| compound | symmetry | case | experiment | method | remark | CBM effective mass [m_e] |
|---|---|---|---|---|---|---|
| hafnium silicate (HfSiO4) | P-6m2, No. 187 | - | - | PBEsol | - | 0.65 |
| TiSiC2 | P63mc, No. 186 | +1.6% (11-20) biaxial strain | - | PBE | - | 0.71 |
| TaNbO5 | Cmmm, No. 65 | - | - | PBEsol | - | 0.39 |
| tetragonal ZrOS | P4/nmm | - | - | PBEsol | - | 0.40 |
| BaCaTi2O6 | I-42m, No. 121 | - | - | MS2 | - | 1.23 |
| InAlSn2O6 | R3, No. 146 | - | - | PBEsol | - | 1.32 |
| LaAlY2O6 | P3m1, No. 156 | lattice parameters set to LaScY2O6 values | - | PBE | - | 0.56 |
| orthorhombic dicalcium silicide | Pnma, No. 62 | ε = -3% along [010], all other strain components zero | - | PBEsol | doubtful: the gap is so narrow that the bands may be inverted | 0.17 |
| InGaN2 | Cm, No. 8 | ε = -1.5% along [010], all other strain components zero | - | GLLB-SC | - | 0.11 |
| lithium niobate-type magnesium titanate | - | - | - | SCAN | doubtful | 1.91 |
| metatelluric acid (H2TeO4) | P212121, No. 19 | - | - | r²SCAN+D3(BJ) | - | 0.57 |
| Mo4SSe7 | Pm | +3% biaxial strain in the (001) plane, other dimensions held | - | PBE+D3(BJ) | - | 0.69 |
| 8H-silicon carbide | P63mc, No. 186 | +1.5% (0001) biaxial strain | unstrained SiC (α, wurtzite, P63mc): electron mass = 0.6 m_e | GFN1-xTB (tight binding) | - | 0.55 |
| MgZnO2 | Cm, No. 8 | ε_[001] = +4.5%, uniaxial | - | r²SCAN | - | 0.28 |
| gallium phosphide (GaP) | R-3m, No. 166 | - | GaP (F-43m): electron mass = 0.35 m_e (298 K) | LDA | - | 0.25 |
| InGa3Al2N6 | Cm, No. 8 | - | - | PBE | - | 0.21 |
| Zn2SeTe | R3m, No. 160 | - | - | WC | - | 0.08 |
| Li2TiWO6 | P4/m, No. 83 | lattice parameters set to Li2SnWO6 values | - | r²SCAN | - | 0.52 |
| MgZn4O5 | Cm, No. 8 | +2% (100) biaxial strain | - | AM05 | - | 0.19 |
| YScAl2N4 | Pmm2, No. 25 | ε_[100] = -3%, uniaxial | - | PBEsol | - | 0.33 |
| YGaN2 | P3m1, No. 156 | - | - | PBE | - | 0.13 |
| AgYSTe | R3m, No. 160 | - | - | PBEsol | doubtful | 1.03 |
| Hf3ZrO8 | P-43m | - | - | r²SCAN | - | 1.04 |
| Sc4InAl2GaN8 | P2/m | +1% uniaxial strain along [010] | - | PBEsol | - | 0.27 |